Calculated properties

BaPtZn [P63/mmc] by PBEsol → formation energy -0.61 eV/atom
Ti4MoNi [P4/mmm] by PBEsol → formation energy -0.16 eV/atom